DFT results

According to r²SCAN, rhombohedral BaTiO3 in R3m has a formation energy of -3.41 eV/atom. Experimentally, BaTiO3 (P4mm) has a formation enthalpy of -1659.8 kJ/mol (298 K).